GaN (gallium mononitride), Cd-S pair (Cd(Ga)–S(N)), charge +1, spin 1/2, about C1 symmetry, nucleus: N with 3 Ga at 1.94 to 1.95 Å and 1 Cd at 2.21 Å, with the most spin
functional: r2SCAN on HSE06 geometries
quadrupole coupling eQVzz/h of ¹⁴N: 1.45 MHz
net spin on the atom (in its Voronoi cell): 0.279 electrons

c-boron nitride, B-on-N antisite defect, charge 0, spin 1, about Cs symmetry, nucleus: N with 4 B at 1.56 to 1.57 Å, 2.53 Å from the atom with the most spin, mean of 2 alike
functional: r2SCAN on HSE06 geometries
remark: the ground state is unsure
quadrupole coupling eQVzz/h of ¹⁴N: -0.20 MHz
net spin on the atom (in its Voronoi cell): 0.051 electrons

AlN (aluminium nitride), Ge-vacancy pair (Ge(Al)–V(Al)), charge -1, spin 1/2, about Cs symmetry, nucleus: N with 3 Al at 1.79 to 1.80 Å, 3.4 Å from the atom with the most spin, mean of 2 alike
functional: PBEsol on HSE06 geometries
remark: the sign means little, as η is near 1
quadrupole coupling eQVzz/h of ¹⁴N: -0.19 MHz